Crystal; Case; Method; Remark; Segregation energy from its most stable form, which pushes one Co off its site into an interstice, in bulk CoSi2 (negative if bound) (most stable site) [eV]
interstitial C at the coincidence interface of Si-terminated CoSi2(111) with β-Si3N4(0001); one solute atom per 0.49 nm², matched at 4:1 surface cells, rotated by 0°, Si3N4 strained by -1.2% and -1.2%; DFT (PBEsol); "not checked against measurements; an idealized interface, with no sites tried inside the Si3N4; it's nearly two separate defects in one place; depends on the coverage, as the cell is narrow"; -0.63
interstitial F at the coincidence interface of Si-terminated CoSi2(111) with N-terminated wurtzite AlN(000-1); one solute atom per 1.10 nm², matched at 9:13 surface cells, rotated by 13.9°, AlN strained by 0.7% and 0.7%; RPBE; "not checked against measurements; an idealized interface, with no sites tried inside the AlN"; -1.72